Calculated properties

| formula | symmetry | method | remark | ΘD (elastic) [K] |
|---|---|---|---|---|
| Ti5RhCo4 | P4/mmm | PBEsol | - | 381.8 |
| Al3BP3As | Pmm2 | PET-OMAD-S (machine-learned potential) | - | 514.2 |
| wolframite-type GaNbO4 | - | SevenNet-0 (machine-learned potential) | - | 503.2 |
| Ga2Al2NP3 | Cm | PET-OMAD-S+D3(BJ) (machine-learned potential) | - | 482.2 |
| Fe2PtCo6 | C2/m | EAM (force field) | - | 290.4 |
| SrGe2O5 | P-1 | rigid-ion Morse (force field) | doubtful | 418.8 |
| MgHg7S2Te6 | Pm | PET-OMat-S (machine-learned potential) | - | 133.2 |
| W2RuNi | I4/mmm | PBEsol | - | 410.5 |
| ScRh6Ga5 | Cmmm | PBEsol | - | 382.6 |
| Ta2NbW9 | Immm | r2SCAN | - | 348.2 |
| Sc2Al3Si2 | C2/m | SevenNet-0 (machine-learned potential) | - | 391.4 |
| Ta3HfO8 | Pmmm | SevenNet-0 (machine-learned potential) | - | 374.2 |
| CaScHf2N4 | Imma | PBEsol | - | 625.9 |
| Hf8C2N3 | C2/m | PBEsol | - | 392.5 |
| In2HfSiO7 | Cm | PBEsol | - | 372.6 |
| Ag3Au3Cu | Imm2 | PET-OMat-S (machine-learned potential) | - | 162.8 |